Simulation summary

The reaction OH* + BuSH → SBu* + H2O (BuSH = butanethiol) on OH-terminated amorphous HfO<sub>2</sub> (6.7 OH nm⁻²) (10 Pa gas pressure, 1.19 nm² cell) was studied in transition-state theory on optB88-vdW//r2SCAN+rVV10 (remark: r2SCAN+rVV10 missed its lab check on sticking probabilities; one patch of a glass that a learned potential made), where its log10 of the net rate per site in s⁻¹, ignoring competing reactions (150 °C) equals 3.3, its log10 of the net rate per site in s⁻¹, ignoring competing reactions (250 °C) equals 3.1, its log10 of the net rate per site in s⁻¹, ignoring competing reactions (350 °C) equals 2.8 and its log10 of the net rate per site in s⁻¹, ignoring competing reactions (450 °C) equals 2.4.
The reaction Ru(PhEt)(Et-chd) → Ru(PhEt)* + Et-chd (Ru(PhEt)(Et-chd) = (1-ethyl-1,4-cyclohexadiene)(ethylbenzene)ruthenium) at a full inhibitor layer of trimethoxy(propyl)silane (bound by Si(nPr)(OMe)3 + H* → SiC5H13O2* + CH4O; 2.8 per nm²) on OH-terminated amorphous SiO<sub>2</sub> (4.1 OH nm⁻²) (10 Pa gas pressure, 1.45 nm² cell) was studied in transition-state theory on rev-vdW-DF2//r2SCAN+rVV10 (remark: not checked against measurements; from a constrained structure, not a true saddle; one patch of a glass that a learned potential made; the slab has a lower form; with estimated vibrations), where its log10 of the rate constant of the reaction from the adsorbed state in s⁻¹ (250 °C) equals -47.0.
The reaction Y(MeCp)3 → C18H20Y* + H* (by C-H scission, on the surface's metal atoms; Y(MeCp)3 = tris(methylcyclopentadienyl)yttrium) at a full inhibitor layer of aniline (bound by aniline → C6H6N* + ½ H2; 4.5 per nm²) on bare TiN(100) (1.78 nm² cell) was studied in optB88-vdW//r2SCAN+rVV10 (remark: not checked against measurements; a product has no bond to the surface, and might desorb; other bonds change too), where its reaction energy (from the separated reactants to the adsorbed products) equals 0.95 eV.